Calculated properties

Experimentally, unstrained SiC (cubic, F-43m) has a smallest direct gap of 6.0 eV (300 K). GFN1-xTB (tight binding) gives 15R-SiC (R3m) (+0.75% shear strain between [0001] and [11-20]) a calculated direct gap E_g,dir of 3.157 eV.
PBEsol0 predicts that ordered Hf0.5Ti0.5O2 (I-4m2) (+2.4% biaxial strain in the (001) plane) has a calculated direct gap E_g,dir of 4.670 eV.
GGA-PBEsol predicts that a 2D form of Sb2S3 (+1.6% uniaxial strain along a shortest lattice vector, other dimensions held) has a calculated direct gap E_g,dir of 0.983 eV.
GW (G0W0@PBE) gives SnHfO4 (Cmmm) a calculated direct gap E_g,dir of 3.693 eV.
HSE06@PBE gives a 2D form of SnNBr a calculated direct gap E_g,dir of 2.296 eV.
PBE0 predicts that W2MoO9 (Cmmm) (+3% uniaxial strain along [001]) has a calculated direct gap E_g,dir of 2.754 eV.
r²SCAN gives MgKSb (P4/nmm) a calculated direct gap E_g,dir of 1.721 eV.
MS2 predicts that a sheet of PtSSe has a calculated direct gap E_g,dir of 1.926 eV.